| Compound | Space group | Functional | Result |
|---|---|---|---|
| B2 iron monosilicide | - | DFT (r2SCAN) | unscreened Drude ħω_p 2.49 eV; α_s (opaque sample) 53 %; daylight transmission at 10 nm thickness 22 %; interband ε_2 averaged over 800–2500 nm 19 |
| IrNi₃La₂Sb₄ | P4̄m2 | DFT (r2SCAN) | unscreened Drude ħω_p 3.40 eV; unscreened plasma energy (minimum over polarisation directions) 2.89 eV; energy of the lowest-lying plasmon 15.04 eV; α_s (opaque sample) 46 %; daylight transmission at 10 nm thickness 30 %; width of the hyperbolic region 0.00 eV |
| Rh₉NbTa₂ | P4/mmm | DFT (r2SCAN) | unscreened Drude ħω_p 5.59 eV; unscreened plasma energy (minimum over polarisation directions) 5.51 eV; energy of the lowest-lying plasmon 9.96 eV; α_s (opaque sample) 38 %; daylight transmission at 10 nm thickness 10 %; width of the hyperbolic region 0.00 eV |
| SrAg2InSn | Imm2 | DFT (r2SCAN) | unscreened Drude ħω_p 4.67 eV; unscreened plasma energy (minimum over polarisation directions) 3.85 eV; energy of the lowest-lying plasmon 10.41 eV; α_s (opaque sample) 44 %; daylight transmission at 10 nm thickness 19 %; width of the hyperbolic region 0.00 eV |
| SrZrBi2 | R-3m | r2SCAN+rVV10 | unscreened Drude ħω_p 2.37 eV; unscreened plasma energy (minimum over polarisation directions) 1.93 eV; energy of the lowest-lying plasmon 11.88 eV; α_s (opaque sample) 56 %; daylight transmission at 10 nm thickness 43 %; width of the hyperbolic region 0.00 eV |
| AlAu₄Li₃ | I4/mmm | DFT (r2SCAN) | unscreened Drude ħω_p 7.87 eV; negative of the ratio of the real to the imaginary part of the permittivity at 633 nm 1.3; α_s (opaque sample) 19 %; daylight transmission at 10 nm thickness 23 %; width of the hyperbolic region 0.00 eV; interband ε_2 averaged over 800–2500 nm 29 |
| AlTi₅ | P6̄2m | DFT (r2SCAN) | unscreened Drude ħω_p 2.75 eV; unscreened plasma energy (minimum over polarisation directions) 2.58 eV; energy of the lowest-lying plasmon 16.76 eV; negative of the ratio of the real to the imaginary part of the permittivity at 633 nm 0.11; α_s (opaque sample) 40 %; daylight transmission at 10 nm thickness 20 % |
| Pd₂Y₂Ge₃ | Cmcm | DFT (r2SCAN) | unscreened Drude ħω_p 2.66 eV; unscreened plasma energy (minimum over polarisation directions) 2.14 eV; energy of the lowest-lying plasmon 15.22 eV; α_s (opaque sample) 49 %; daylight transmission at 10 nm thickness 23 %; width of the hyperbolic region 0.00 eV |
| Au₄Pd₃Ca₂ | Fmmm | DFT (r2SCAN) | unscreened Drude ħω_p 4.32 eV; unscreened plasma energy (minimum over polarisation directions) 4.05 eV; negative of the ratio of the real to the imaginary part of the permittivity at 633 nm 0.42; α_s (opaque sample) 38 %; daylight transmission at 10 nm thickness 27 %; width of the hyperbolic region 0.00 eV |
| SnNb | P2₁3 | DFT (r2SCAN) | unscreened Drude ħω_p 3.47 eV; energy of the lowest-lying plasmon 17.43 eV; α_s (opaque sample) 48 %; daylight transmission at 10 nm thickness 27 %; interband ε_2 averaged over 800–2500 nm 29 |
| Sn₂RhY₂ | C2/m | DFT (r2SCAN) | unscreened Drude ħω_p 2.82 eV; unscreened plasma energy (minimum over polarisation directions) 2.23 eV; energy of the lowest-lying plasmon 14.00 eV; α_s (opaque sample) 50 %; daylight transmission at 10 nm thickness 30 %; width of the hyperbolic region 0.00 eV |
| Y5Mg4Ru4 | I4/m | DFT (r2SCAN) | unscreened Drude ħω_p 2.79 eV; unscreened plasma energy (minimum over polarisation directions) 2.54 eV; energy of the lowest-lying plasmon 10.09 eV; negative of the ratio of the real to the imaginary part of the permittivity at 633 nm 0.25; α_s (opaque sample) 38 %; daylight transmission at 10 nm thickness 20 % |
| CuPd₂W | P4/mmm | DFT (r2SCAN) | unscreened Drude ħω_p 6.02 eV; unscreened plasma energy (minimum over polarisation directions) 5.58 eV; energy of the lowest-lying plasmon 22.70 eV; negative of the ratio of the real to the imaginary part of the permittivity at 633 nm 0.03; α_s (opaque sample) 35 %; daylight transmission at 10 nm thickness 17 % |
| Zn₁₀ScBa | Pmmm | DFT (r2SCAN) | unscreened Drude ħω_p 4.32 eV; unscreened plasma energy (minimum over polarisation directions) 3.31 eV; energy of the lowest-lying plasmon 11.35 eV; negative of the ratio of the real to the imaginary part of the permittivity at 633 nm 0.08; α_s (opaque sample) 37 %; daylight transmission at 10 nm thickness 16 % |
| Cu₄Rh₂La₃ | C2/m | DFT (r2SCAN) | unscreened Drude ħω_p 3.12 eV; unscreened plasma energy (minimum over polarisation directions) 2.53 eV; energy of the lowest-lying plasmon 10.47 eV; α_s (opaque sample) 43 %; daylight transmission at 10 nm thickness 21 %; width of the hyperbolic region 0.00 eV |
| SnCuPd₄ | C2/m | DFT (r2SCAN) | unscreened Drude ħω_p 6.04 eV; unscreened plasma energy (minimum over polarisation directions) 5.33 eV; negative of the ratio of the real to the imaginary part of the permittivity at 633 nm 0.56; α_s (opaque sample) 34 %; daylight transmission at 10 nm thickness 31 %; width of the hyperbolic region 0.00 eV |
| ordered Ba₀.₅Ca₀.₅GaSi | P6₃/mmc | DFT (r2SCAN) | unscreened Drude ħω_p 3.32 eV; unscreened plasma energy (minimum over polarisation directions) 2.74 eV; energy of the lowest-lying plasmon 12.17 eV; α_s (opaque sample) 56 %; daylight transmission at 10 nm thickness 28 %; width of the hyperbolic region 0.00 eV |
| GaPtMn | P6̄2m | DFT (r2SCAN) | unscreened Drude ħω_p 4.18 eV; unscreened plasma energy (minimum over polarisation directions) 4.07 eV; energy of the lowest-lying plasmon 14.34 eV; α_s (opaque sample) 43 %; daylight transmission at 10 nm thickness 25 %; width of the hyperbolic region 0.00 eV |
| ordered SrMg₀.₅Zn₁.₅Sn₂ | P4̄m2 | DFT (r2SCAN) | unscreened Drude ħω_p 4.48 eV; unscreened plasma energy (minimum over polarisation directions) 1.30 eV; energy of the lowest-lying plasmon 12.05 eV; α_s (opaque sample) 45 %; daylight transmission at 10 nm thickness 17 %; width of the hyperbolic region 0.76 eV |
| TiVCo2 | P4/mmm | DFT (r2SCAN) | unscreened Drude ħω_p 3.77 eV; energy of the lowest-lying plasmon 15.95 eV; α_s (opaque sample) 47 %; daylight transmission at 10 nm thickness 16 %; width of the hyperbolic region 0.00 eV; interband ε_2 averaged over 800–2500 nm 20 |
| InAuPdSc | F4̄3m | DFT (r2SCAN) | unscreened Drude ħω_p 5.69 eV; energy of the lowest-lying plasmon 11.82 eV; negative of the ratio of the real to the imaginary part of the permittivity at 633 nm 0.96; α_s (opaque sample) 36 %; daylight transmission at 10 nm thickness 52 %; interband ε_2 averaged over 800–2500 nm 33 |
| MgCu6In | Amm2 | DFT (r2SCAN) | unscreened Drude ħω_p 7.27 eV; unscreened plasma energy (minimum over polarisation directions) 6.48 eV; energy of the lowest-lying plasmon 12.04 eV; negative of the ratio of the real to the imaginary part of the permittivity at 633 nm 3.0; α_s (opaque sample) 21 %; daylight transmission at 10 nm thickness 46 % |
| Sc2Ru5B2As | P4/mbm | DFT (r2SCAN) | unscreened Drude ħω_p 3.76 eV; unscreened plasma energy (minimum over polarisation directions) 2.60 eV; energy of the lowest-lying plasmon 22.37 eV; α_s (opaque sample) 48 %; daylight transmission at 10 nm thickness 26 %; width of the hyperbolic region 0.00 eV |
| LaAgAu2 | Fm-3m | DFT (r2SCAN) | unscreened Drude ħω_p 4.83 eV; energy of the lowest-lying plasmon 11.37 eV; negative of the ratio of the real to the imaginary part of the permittivity at 633 nm 0.41; α_s (opaque sample) 37 %; daylight transmission at 10 nm thickness 33 %; interband ε_2 averaged over 800–2500 nm 33 |